the gas-phase reaction Cr(CO)5(PH3) → Cr(CO)4(PH3) + CO was studied in a collision-limit estimate on r²SCAN-D4//PBE0-D3(BJ) (remark: not checked against measurements), where its maximum possible log10 k∞ at 200 °C, k∞ in s⁻¹ equals -2.1, its maximum possible log10 k∞ at 300 °C, k∞ in s⁻¹ equals 1.6 and its maximum possible log10 k∞ at 400 °C, k∞ in s⁻¹ equals 4.2.
Within r²SCAN+rVV10, the band of the O-H stretch of OH bonded to Hf (the higher in wavenumber of 2 such; one mode per cell) at the reacting site after the step Hf-O-H* + SiCl4 → Hf-O-SiCl3* + HCl (earlier: HfCl4 binds at O-H and loses Cl as HCl, then H2O replaces the grafted group's Cl with OH, releasing HCl (three times)) on α-cristobalite SiO₂(101) surface with 4.9 single silanol groups per nm² (1.6 nm² supercell) (remark: such values missed their lab check in r2SCAN+rVV10; the product may have lower forms) is found to have a harmonic frequency ω of 3862 cm-1, a fundamental frequency in the Morse oscillator model of 3677 cm-1 and a harmonic frequency of the deuterated isotopologue (D replacing H) of 2814 cm-1.
Within DD-PBE0 on HSE06 geometries, the point defect Si(N) in hexagonal GaN (charge 0, spin 1/2, about C1 symmetry, nucleus: Ga with 4 N at 1.92 to 1.95 Å, 5.0 Å from the atom with the most spin) is found to have a ⁶⁹Ga nuclear quadrupole coupling eQV_zz/h of -7.35 MHz and a Voronoi spin population of the atom of 0.006 electrons.
Within DLPNO-CCSD(T)/CBS//B3LYP-D4 plus ωB97M-V/SMD solvation with no outer waters, [Al(H₂O)₆]^3+ + C₃H₆NO₂^- <=> [Al(C₃H₇NO₂)(OH)(H₂O)₄]^2+ + H₂O (aqueous) (ligand, in any protonation state: β-alaninate) (remark: the same calculation in ωB97M-V/SMD missed its lab check; the method's mean absolute error on like measurements is 9.5 log units) is found to have a log10 K_assoc at T = 25 °C of 21.6.
Within r²SCAN ΔSCF on r²SCAN+rVV10 geometries, a surface Al atom (bonded to 3 O, and to O of the adsorbate; 0.5 Å above the adsorbate-free surface's top heavy atom) beside reacted EtCOOH (split into C3H5O2 (on Al) and H (on O)) on clean α-Al₂O₃(0001) surface (0.73 nm⁻² coverage) (remark: other products may be lower) is found to have a binding energy offset of the aluminum 2p3/2 photoemission peak from the substrate's own peak of 0.07 eV, a ΔBE_initial(Al 2p3/2) vs. substrate peak of -0.37 eV and a final-state component of the Al 2p3/2 CLS (referenced to the substrate line) of 0.44 eV.
Within DFT-PBEsol, the polar Pca2₁ phase of Hf₀.₅Zr₀.₅O₂ with 6.25 cat.% Gd and compensating vacancies on 1.56% of O sites ((111) growth plane, +2% biaxial strain, disorder represented by a single quasi-random Hf₁₅Zr₁₅Gd₂O₆₃ supercell) (remark: not checked against measurements) is found to have a mean static dielectric constant at fixed strain of 28.1, a κ along the surface normal of the film (static, fixed strain) of 26.6, a one third of the trace of the optical dielectric tensor of 5.25, a static dielectric constant along the long a axis at fixed strain of 22.8, a κ along b (static, fixed strain) of 29.7 and a clamped static relative permittivity along the polar axis c of 31.9.
Within PBEsol on r²SCAN geometries, the point defect Mn(Ta) in TaSi₂ (P6₂22) (chemical potentials bounded by the elemental phases or spontaneous vacancy formation, competing compounds not considered) (remark: not checked against measurements) is found to have a solution energy of Mn under Ta-rich conditions, relative to bulk Mn of 1.28 eV and a solution energy of Mn under Si-rich conditions, relative to bulk Mn of -0.47 eV.
Within ωB97M-V//ωB97X-D3(BJ), the gas-phase ligand exchange Ru(CH3)Cp(CO)2 + AlH3 → RuHCp(CO)2 + AlH2(CH3) (remark: not checked against measurements) is found to have a ΔH‡ (298 K, singlet path, vs. separated reactants) of 78.7 kJ/mol.
Within DFT-PBEsol, Y-substituted wurtzite AlN (4.17% cation-site substitution) (zero stress, one Al₄₆Y₂N₄₈ special quasirandom structure (SQS)) is found to have a stiffened longitudinal acoustic velocity along c of 10.28 km s⁻¹.
Within DFT-HSE06, the (V(O)–V(O)) defect complex in periclase (MgO) (charge +1, spin 1/2, about D2h symmetry, nucleus: O with 6 Mg at 2.05 to 2.12 Å, 2.09 Å from the atom with the most spin, mean of 4 alike) is found to have a ¹⁷O principal hyperfine coupling constant (smallest in magnitude) of -4.50 MHz, an oxygen-17 hyperfine interaction tensor eigenvalue with the middle absolute value of -4.53 MHz, a ¹⁷O HFC principal value A_ii (greatest in magnitude) of -9.51 MHz and a core-polarisation term of the isotropic ¹⁷O HFCC of 1.21 MHz.
Co-atom loss from Co(SiCl₃)⁻ to give SiCl₃⁻ in the gas phase was studied in ωB97M-V//ωB97X-D3(BJ) (remark: not checked against measurements; a ground state's spin is unsure), where its dissociation energy at 0 K equals 1.33 eV.
Within RPBE on r²SCAN geometries, silicon hopping between interstitial positions in Ti₂N (P4₂/mnm) (remark: not checked against measurements; a lower, disordered structure isn't counted) is found to have an activation energy for migration in the [001] direction of 0.26 eV, a barrier to long-range 3D migration of 2.16 eV, a highest saddle-point energy along the Si diffusion path relative to bulk Si of 3.18 eV, an energy of the true interstitial relative to the lowest-energy configuration, in which it occupies a host site of 0.08 eV and a migration barrier for purely interstitial diffusion, without occupying a host lattice site of 0.17 eV.
H₃PO₄-assisted hydrolysis of the Si–N bond in the SiCN cluster model Si(CH₃)₂(NH₂)-NHSiH₃ in aqueous solution (associative pathway, 3 additional explicit waters, etchant concentration 1 mol/L) was studied in ωB97M-V/SMD//B3LYP-D4 (remark: this method missed its lab check; ωB97M-V's Si-N barriers are far below those from measured etch rates), where its gas-phase electronic contribution to the activation free energy at 25 °C equals 157.9 kJ/mol, its contribution of implicit solvation to the free energy of activation at 25 °C equals -114.0 kJ/mol, its contribution of the zero-point energy change to the free energy of activation at 25 °C equals -6.0 kJ/mol, its thermal enthalpy contribution to the Gibbs free energy of activation at 25 °C equals -3.5 kJ/mol and its entropic contribution (−TΔS‡) to the Gibbs free energy of activation at 25 °C equals 9.5 kJ/mol.
Within DFT-r2SCAN, a Zn atom (bonded to 4 O at 1.91 to 2.09 Å) in amorphous In-Ga-Zn oxide (In:Ga:Zn = 1:1:2) (defect-free, quenched sample 5) (remark: such values missed their lab check; a learned potential made the glass) is found to have a C_Q(⁶⁷Zn) of -21.8 MHz and a quadrupolar asymmetry parameter η_Q of 0.45.
the Σ31 (651)[-111] symmetric tilt grain boundary in fcc Al was studied in PBEsol + Landauer transport (remark: the same calculation in r2SCAN missed its lab check), where its area-normalized resistance equals 0.294 fΩ m², its mean probability of electron backscattering at the interface equals 29.9 % and its Landauer conductance per unit area equals 1.020 ×10¹⁵ S/m².
Within DFT-PBEsol, Bi2Ta3S6 (P63/mcm) (r2SCAN structure) is found to have a product of bulk resistivity and electron mean free path for current along a, with constant mean free path of 31.2 ×10⁻¹⁶ Ω m², a product of bulk resistivity and electron mean free path for current along c, with constant mean free path of 51.4 ×10⁻¹⁶ Ω m² and a ratio λ/⟨σ⟩ of mean free path to direction-averaged conductivity (constant λ) of 35.9 ×10⁻¹⁶ Ω m².